Relaxed structures from a DFT study of H2 adsorbed on Al/Co-terminated CoAl(110) precovered with 3.3 N(CH3)2 per nm²

They can include metastable forms and reference structures, such as a clean host or a free molecule. Learned potentials proposed many of the starting structures, and made any amorphous part.

A slab (Al32C6Co32H20N3), relaxed in rev-vdW-DF2 with the first 32 atoms held:
93
Lattice="9.8332 0 0 -3.2777 9.2708 0 0 0 22.5" pbc="T T F"
Al 0 0 6
Co 2.458 0 6
Al 4.917 0 6
Co 7.375 0 6
Co -0.819 2.318 6
Al 1.639 2.318 6
Co 4.097 2.318 6
Al 6.555 2.318 6
Al -1.639 4.635 6
Co 0.819 4.635 6
Al 3.278 4.635 6
Co 5.736 4.635 6
Co -2.458 6.953 6
Al 0 6.953 6
Co 2.458 6.953 6
Al 4.917 6.953 6
Co 0.819 1.159 8.007
Al 3.278 1.159 8.007
Co 5.736 1.159 8.007
Al 8.194 1.159 8.007
Al 0 3.477 8.007
Co 2.458 3.477 8.007
Al 4.917 3.477 8.007
Co 7.375 3.477 8.007
Co -0.819 5.794 8.007
Al 1.639 5.794 8.007
Co 4.097 5.794 8.007
Al 6.555 5.794 8.007
Al -1.639 8.112 8.007
Co 0.819 8.112 8.007
Al 3.278 8.112 8.007
Co 5.736 8.112 8.007
Al 4.932 0.012 10.016
Co 7.371 0.011 9.969
Co -0.816 2.328 9.99
Al 1.636 2.305 9.985
Co 4.116 2.322 10.01
Al 6.562 2.314 10.018
Al 3.28 4.637 10.031
Co 5.728 4.616 10.015
Al -1.615 4.654 10.035
Co 0.825 4.651 10.026
Al -0.003 6.945 10.03
Co 2.455 6.938 10.019
Al 4.912 6.933 10.014
Co -2.445 6.96 10.018
Co -0.823 9.236 9.997
Al -3.275 9.27 9.999
Co 0.847 1.144 11.924
Co 2.476 3.385 11.89
Co 7.451 3.448 11.926
Co 0.885 8.098 11.909
Co 5.749 8.095 11.897
Al 3.273 1.1 11.99
Co 5.868 1.185 12.029
Co 4.131 5.692 12.04
Al 6.548 5.762 12.003
Al 3.325 8.142 11.988
Al 8.287 1.115 12.061
Al 0.042 3.481 12.101
Co -0.714 5.833 12.057
Al 4.91 3.415 12.201
Al 1.708 5.794 12.219
Al -1.705 8.119 12.258
N 5.498 2.279 13.727
N -1.118 6.969 13.74
H 7.325 3.476 13.766
N 2.971 5.733 13.754
H 0.78 8.028 13.785
H 2.591 3.615 13.885
H 6.838 6.149 14.34
H 3.2 7.792 14.304
H 3.682 1.359 14.364
C 6.679 2.812 14.415
C 2.895 4.483 14.523
C 0.05 7.489 14.456
C 4.686 1.605 14.747
C 3.327 6.778 14.722
H 7.333 2.015 14.816
C -2.011 6.413 14.764
H 3.867 4.234 14.986
H 0.614 6.68 14.954
H 4.382 6.685 15.038
H 5.164 0.665 15.079
H 1.059 1.397 15.238
H -1.575 5.504 15.219
H -0.256 8.234 15.218
H 6.375 3.477 15.252
H 2.131 4.562 15.325
H 4.553 2.253 15.636
H 2.688 6.71 15.625
H -2.193 7.158 15.564
H 1.195 1.475 15.977

A slab (Al32C6Co32H20N3), relaxed in rev-vdW-DF2 with the first 32 atoms held:
93
Lattice="9.8332 0 0 -3.2777 9.2708 0 0 0 22.5" pbc="T T F"
Al 0 0 6
Co 2.458 0 6
Al 4.917 0 6
Co 7.375 0 6
Co -0.819 2.318 6
Al 1.639 2.318 6
Co 4.097 2.318 6
Al 6.555 2.318 6
Al -1.639 4.635 6
Co 0.819 4.635 6
Al 3.278 4.635 6
Co 5.736 4.635 6
Co -2.458 6.953 6
Al 0 6.953 6
Co 2.458 6.953 6
Al 4.917 6.953 6
Co 0.819 1.159 8.007
Al 3.278 1.159 8.007
Co 5.736 1.159 8.007
Al 8.194 1.159 8.007
Al 0 3.477 8.007
Co 2.458 3.477 8.007
Al 4.917 3.477 8.007
Co 7.375 3.477 8.007
Co -0.819 5.794 8.007
Al 1.639 5.794 8.007
Co 4.097 5.794 8.007
Al 6.555 5.794 8.007
Al -1.639 8.112 8.007
Co 0.819 8.112 8.007
Al 3.278 8.112 8.007
Co 5.736 8.112 8.007
Al 0.007 0.005 10.03
Al 4.928 0.007 9.984
Co 7.407 0.015 9.997
Al 1.629 2.289 10.036
Co 4.087 2.311 9.99
Al 6.557 2.315 9.999
Co 9.012 2.302 10.018
Al -1.622 4.646 10.013
Co 0.835 4.649 10.016
Al 3.283 4.63 10.017
Co 5.724 4.635 9.969
Al -0.002 6.95 10.032
Co 2.461 6.934 10.01
Al 4.909 6.935 10.016
Co -2.445 6.961 10.019
Co -0.833 9.261 10.026
Co 5.759 1.137 11.925
Co 2.51 3.415 11.926
Co 7.394 3.47 11.897
Co 0.912 8.129 11.887
Co 5.771 8.055 11.909
Al 0.027 3.493 12.004
Co 4.115 5.661 12.028
Al 6.541 5.739 11.986
Co -0.715 5.794 12.04
Al 3.332 8.137 11.991
Co 0.817 1.043 12.055
Al 3.287 1.119 12.105
Al 4.988 3.404 12.059
Al 1.692 5.824 12.199
Al -1.613 8.044 12.222
Al 8.165 1.22 12.262
N 9.451 1.046 13.74
N 2.956 5.647 13.726
H 2.432 3.525 13.761
N -1.146 6.868 13.757
H 5.798 8.175 13.783
H 0.726 7.92 13.901
H -0.229 3.087 14.346
H 6.819 5.963 14.297
C 2.844 4.354 14.412
H 3.22 7.664 14.368
C 0.007 7.343 14.533
C 6.068 9.041 14.454
C -2.017 6.179 14.719
C 3.323 6.633 14.748
C -0.138 2.069 14.764
H 3.81 4.002 14.816
H -1.579 5.215 15.032
H 0.561 6.503 14.99
H -2.816 8.774 14.951
H 4.368 6.494 15.08
H 0.873 1.962 15.198
H 2.112 4.419 15.245
H 5.264 9.083 15.217
H -0.321 8.03 15.342
H 6.335 3.056 15.459
H 8.949 1.987 15.579
H 2.667 6.54 15.637
H -2.17 6.8 15.624
H 6.302 3.235 16.191

A slab (Al32C6Co32H20N3), relaxed in rev-vdW-DF2 with the first 32 atoms held:
93
Lattice="9.8332 0 0 -3.2777 9.2708 0 0 0 22.5" pbc="T T F"
Al 0 0 6
Co 2.458 0 6
Al 4.917 0 6
Co 7.375 0 6
Co -0.819 2.318 6
Al 1.639 2.318 6
Co 4.097 2.318 6
Al 6.555 2.318 6
Al -1.639 4.635 6
Co 0.819 4.635 6
Al 3.278 4.635 6
Co 5.736 4.635 6
Co -2.458 6.953 6
Al 0 6.953 6
Co 2.458 6.953 6
Al 4.917 6.953 6
Co 0.819 1.159 8.007
Al 3.278 1.159 8.007
Co 5.736 1.159 8.007
Al 8.194 1.159 8.007
Al 0 3.477 8.007
Co 2.458 3.477 8.007
Al 4.917 3.477 8.007
Co 7.375 3.477 8.007
Co -0.819 5.794 8.007
Al 1.639 5.794 8.007
Co 4.097 5.794 8.007
Al 6.555 5.794 8.007
Al -1.639 8.112 8.007
Co 0.819 8.112 8.007
Al 3.278 8.112 8.007
Co 5.736 8.112 8.007
Al 0.007 0.005 10.03
Al 4.928 0.007 9.984
Co 7.407 0.015 9.997
Al 1.629 2.289 10.036
Co 4.088 2.311 9.99
Al 6.557 2.315 9.999
Co 9.012 2.302 10.018
Al -1.622 4.646 10.013
Co 0.835 4.649 10.016
Al 3.283 4.63 10.017
Co 5.724 4.635 9.969
Co 2.461 6.934 10.01
Al 4.91 6.934 10.016
Co -2.445 6.961 10.019
Al -0.001 6.95 10.032
Co -0.833 9.261 10.026
Co 5.759 1.137 11.925
Co 2.511 3.415 11.926
Co 7.394 3.47 11.897
Co 0.912 8.128 11.888
Co 5.771 8.055 11.91
Al 0.027 3.494 12.003
Co 4.115 5.661 12.028
Al 6.542 5.739 11.987
Co -0.713 5.795 12.04
Al 3.332 8.137 11.991
Co 0.818 1.044 12.055
Al 3.287 1.119 12.104
Al 4.988 3.404 12.059
Al 1.693 5.824 12.198
Al -1.614 8.045 12.22
Al 8.165 1.22 12.261
N 9.45 1.045 13.74
N 2.956 5.645 13.726
H 2.428 3.524 13.76
N -1.139 6.873 13.754
H 5.801 8.174 13.783
H 0.732 7.933 13.89
H -0.23 3.086 14.345
H 6.831 5.963 14.302
C 2.842 4.352 14.41
H 3.224 7.662 14.37
C 0.014 7.356 14.525
C 6.067 9.041 14.454
C -2.004 6.185 14.721
C 3.326 6.63 14.748
C -0.143 2.069 14.764
H 3.808 3.997 14.813
H -1.562 5.223 15.035
H 0.572 6.519 14.984
H -2.818 8.776 14.954
H 4.372 6.49 15.077
H 0.866 1.96 15.204
H 2.112 4.418 15.245
H 5.26 9.083 15.214
H -0.313 8.046 15.332
H 6.331 3.1 15.464
H 8.94 1.989 15.575
H 2.672 6.537 15.639
H -2.157 6.807 15.625
H 6.29 3.286 16.193

A slab (Al32C6Co32H20N3), relaxed in rev-vdW-DF2 with the first 32 atoms held:
93
Lattice="9.8332 0 0 -3.2777 9.2708 0 0 0 22.5" pbc="T T F"
Al 0 0 6
Co 2.458 0 6
Al 4.917 0 6
Co 7.375 0 6
Co -0.819 2.318 6
Al 1.639 2.318 6
Co 4.097 2.318 6
Al 6.555 2.318 6
Al -1.639 4.635 6
Co 0.819 4.635 6
Al 3.278 4.635 6
Co 5.736 4.635 6
Co -2.458 6.953 6
Al 0 6.953 6
Co 2.458 6.953 6
Al 4.917 6.953 6
Co 0.819 1.159 8.007
Al 3.278 1.159 8.007
Co 5.736 1.159 8.007
Al 8.194 1.159 8.007
Al 0 3.477 8.007
Co 2.458 3.477 8.007
Al 4.917 3.477 8.007
Co 7.375 3.477 8.007
Co -0.819 5.794 8.007
Al 1.639 5.794 8.007
Co 4.097 5.794 8.007
Al 6.555 5.794 8.007
Al -1.639 8.112 8.007
Co 0.819 8.112 8.007
Al 3.278 8.112 8.007
Co 5.736 8.112 8.007
Co 2.476 0.013 10.015
Al 4.913 0.013 10.017
Co 7.383 0.018 10.003
Al 1.63 2.31 10.009
Co 4.09 2.294 10.004
Al 6.542 2.309 10.039
Co 9.007 2.333 10.039
Al -1.632 4.631 10.026
Co 0.799 4.616 9.992
Al 3.272 4.628 9.964
Co 5.749 4.658 10.009
Al -0.016 6.934 10.017
Co 7.377 6.939 10.026
Co 2.451 6.96 9.964
Al 4.929 6.967 10.019
Al 6.551 9.268 10.038
Co 0.819 1.164 11.946
Co 2.466 3.499 11.876
Co 7.301 3.516 11.947
Co 4.023 5.791 11.884
Co 0.839 8.075 11.916
Al 4.887 3.499 11.987
Co -0.898 5.737 12.021
Al 1.62 5.782 11.975
Al -1.617 8.124 12.009
Al 3.271 8.111 11.987
Co 5.698 1.07 12.054
Al 8.179 1.162 12.113
Co 5.651 8.095 12.06
Al 6.542 5.851 12.206
Al 3.222 1.245 12.279
Al 0.086 3.453 12.258
H 7.413 3.42 13.75
N -0.566 4.593 13.732
N 4.528 1.02 13.75
H 4.101 5.906 13.823
N 5.993 6.952 13.761
H 0.852 8.147 13.776
H 4.662 3.054 14.373
C 8.087 4.049 14.411
H 1.3 5.399 14.366
H -1.951 7.742 14.358
C 1.176 8.999 14.441
C 4.797 6.495 14.478
C 4.782 2.036 14.781
C 0.3 5.168 14.771
C 6.871 7.567 14.765
H 7.456 4.832 14.866
H 4.216 7.338 14.899
H 2.148 8.707 14.884
H 6.471 8.538 15.106
H 5.806 1.944 15.189
H 8.391 3.333 15.204
H -0.129 6.098 15.186
H 0.413 9.03 15.247
H 1.232 1.699 15.299
H 5.075 5.812 15.308
H 4.059 1.93 15.614
H 0.442 4.446 15.599
H 6.98 6.902 15.646
H 1.226 1.646 16.052

A slab (Al32C6Co32H18N3), relaxed in rev-vdW-DF2 with the first 32 atoms held:
91
Lattice="9.8332 0 0 -3.2777 9.2708 0 0 0 22.5" pbc="T T F"
Al 0 0 6
Co 2.458 0 6
Al 4.917 0 6
Co 7.375 0 6
Co -0.819 2.318 6
Al 1.639 2.318 6
Co 4.097 2.318 6
Al 6.555 2.318 6
Al -1.639 4.635 6
Co 0.819 4.635 6
Al 3.278 4.635 6
Co 5.736 4.635 6
Co -2.458 6.953 6
Al 0 6.953 6
Co 2.458 6.953 6
Al 4.917 6.953 6
Co 0.819 1.159 8.007
Al 3.278 1.159 8.007
Co 5.736 1.159 8.007
Al 8.194 1.159 8.007
Al 0 3.477 8.007
Co 2.458 3.477 8.007
Al 4.917 3.477 8.007
Co 7.375 3.477 8.007
Co -0.819 5.794 8.007
Al 1.639 5.794 8.007
Co 4.097 5.794 8.007
Al 6.555 5.794 8.007
Al -1.639 8.112 8.007
Co 0.819 8.112 8.007
Al 3.278 8.112 8.007
Co 5.736 8.112 8.007
Al 4.932 0.013 10.016
Co 7.371 0.011 9.969
Co -0.816 2.329 9.99
Al 1.636 2.305 9.985
Co 4.116 2.322 10.01
Al 6.562 2.314 10.018
Al 3.28 4.638 10.032
Co 5.728 4.616 10.015
Al -1.615 4.654 10.035
Co 0.825 4.652 10.026
Al -0.003 6.945 10.03
Co 2.455 6.938 10.019
Al 4.912 6.933 10.014
Co -2.445 6.96 10.018
Co -0.823 9.236 9.997
Al -3.275 9.27 9.999
Co 0.847 1.145 11.924
Co 2.475 3.385 11.889
Co 7.451 3.448 11.926
Co 0.885 8.098 11.909
Co 5.749 8.095 11.897
Al 3.273 1.1 11.99
Co 5.868 1.185 12.029
Co 4.131 5.693 12.04
Al 6.548 5.762 12.003
Al 3.325 8.143 11.987
Al 8.287 1.115 12.061
Al 0.041 3.482 12.102
Co -0.714 5.834 12.057
Al 4.909 3.415 12.201
Al 1.709 5.794 12.22
Al -1.705 8.12 12.258
N 5.497 2.28 13.727
N -1.118 6.97 13.74
H 7.325 3.476 13.766
N 2.972 5.736 13.754
H 0.78 8.028 13.785
H 2.595 3.619 13.889
H 6.838 6.149 14.34
H 3.198 7.796 14.302
H 3.68 1.361 14.363
C 6.679 2.812 14.415
C 2.898 4.488 14.526
C 0.05 7.49 14.455
C 4.685 1.607 14.747
C 3.327 6.783 14.721
H 7.332 2.015 14.817
C -2.011 6.414 14.764
H 3.871 4.24 14.988
H 0.614 6.682 14.954
H 4.383 6.692 15.036
H 5.162 0.667 15.08
H -1.575 5.505 15.219
H -0.257 8.236 15.217
H 6.375 3.478 15.252
H 2.135 4.567 15.329
H 4.551 2.255 15.635
H 2.689 6.716 15.625
H -2.193 7.158 15.564
